Computed values

r2SCAN+rVV10 predicts that the (11-20) surface of trigonal CCrMoN in P3m1 (4.2 Å thick layer) (remark: doubtful: it includes the strain energy of another functional's geometry) has a surface energy γ of 3.09 J/m2.
SCAN+rVV10 predicts that the (001) surface of tetragonal BCrZr in P4/nmm (6.7 Å thick layer) has a surface energy γ of 1.96 J/m2.
r²SCAN predicts that the (100) surface of tetragonal ordered In₀.₂Ga₀.₈As₀.₄Sb₀.₆ in I-4m2 (4.3 Å thick layer) has a surface energy γ of 0.45 J/m2.
r2SCAN+SOC predicts that the (010) surface of CsPdBr3 in C2/m (21.4 Å film) (remark: doubtful: it includes the strain energy of another functional's geometry) has a surface energy γ of 0.07 J/m2.
vdW-DF3-opt2 gives the (100) surface of tetragonal BCoNSc in P4/nmm (8.2 Å thick layer) (remark: doubtful: it includes the strain energy of another functional's geometry) a surface energy γ of 2.68 J/m2.
PBEsol gives the (001) surface of monoclinic Au₅Ga₂Zn₂ in C2/m (10.5 Å thick layer) a surface energy γ of 0.65 J/m2.
PBEsol gives the (100) surface of monoclinic Mo₂Nb₆Ta in C2/m (19.5 Å thick layer) a surface energy γ of 3.10 J/m2.
LDA gives the (001) surface of monoclinic Cu₂In₅Sr in C2/m (8.1 Å thick layer) a surface energy γ of 0.91 J/m2.
r²SCAN predicts that the (010) surface of monoclinic Hg₂Te₃Zn in Cc (13.5 Å thick layer) has a surface energy γ of 0.22 J/m2.
PBEsol predicts that the (11-20) surface of rhombohedral CeNaSe₂ in R-3m (12.7 Å thick layer) has a surface energy γ of 0.74 J/m2.
r²SCAN gives the (010) surface of orthorhombic CaF₄H₂ in Fddd (10.1 Å thick layer) a surface energy γ of 0.49 J/m2.
PBEsol gives the (001) surface of namansilite (MnNaO₆Si₂) (10.4 Å thick layer) a surface energy γ of 1.17 J/m2.
r²SCAN gives the (10-10) surface of hexagonal Mn₃Ni in P6₃/mmc (4.3 Å thick layer) a surface energy γ of 2.92 J/m2.
vdW-DF2 predicts that the (10-10) surface of rhombohedral AlF₆Ir in R-3 (4.3 Å thick layer) (remark: doubtful: it includes the strain energy of another functional's geometry) has a surface energy γ of 0.84 J/m2.
PBEsol+D3(BJ) predicts that the (100) surface of tetragonal IrSi₃U in I4mm (8.2 Å thick layer) (remark: doubtful: it includes the strain energy of another functional's geometry) has a surface energy γ of 2.31 J/m2.
r²SCAN predicts that the (001) surface of orthorhombic CsI₃Yb in Pnma (8.3 Å thick layer) has a surface energy γ of 0.18 J/m2.
MACE-MPA-0 (machine-learned potential) gives the (010) surface of BaCuCrTe3 in P21/m (8.4 Å film) a surface energy γ of 0.37 J/m2.
MACE-MPA-0 (machine-learned potential) gives the (100) surface of Cs2GeCl5Br in I4mm (3.7 Å film) a surface energy γ of 0.11 J/m2.
PET-MAD-S 1.6 (machine-learned potential) predicts that the (11-20) surface of trigonal ordered Hf₀.₂₅Ti₀.₇₅As₀.₅P₀.₅ in P3m1 (5.3 Å thick layer) has a surface energy γ of 1.83 J/m2.
LDA gives the (11-20) surface of hexagonal AuGaSc in P6₃/mmc (4.4 Å thick layer) (remark: doubtful: it includes the strain energy of another functional's geometry) a surface energy γ of 1.73 J/m2.
HISS gives the (101) surface of tetragonal Mg₂Pt₃Ta in P4/mmm (11.1 Å thick layer) (remark: doubtful: it includes the strain energy of another functional's geometry) a surface energy γ of 1.99 J/m2.
PET-MAD-S 1.6 (machine-learned potential) predicts that the (100) surface of tetragonal Au₂GaLa₂ in P4/mbm (3.9 Å thick layer) has a surface energy γ of 1.03 J/m2.
PBEsol predicts that the (010) surface of GaAl4AsSb4 in Imm2 (10.7 Å film) has a surface energy γ of 0.66 J/m2.
PET-MAD-S 1.6 (machine-learned potential) predicts that the (11-20) surface of trigonal C₂P₂TiV₃ in P3m1 (7.6 Å thick layer) has a surface energy γ of 2.60 J/m2.